{"formula": "Si(111) covered by 1 ML F (one per top Si atom)", "case": "etch step (*Si)3Si• + BCl3(g) → (*Si)3SiCl + BCl2(g) (the dangling bond taking Cl from BCl3), periodic surface cell, 1.15 nm² in area", "xc": "r²SCAN+rVV10", "Si-Cl separation at the saddle point (bond formed in the reaction) [angstrom]": 2.16, "interatomic Cl-B distance in the activated complex (bond cleaved by the reaction) [angstrom]": 2.39, "lower bound for the TS imaginary mode (magnitude) [cm-1]": 199}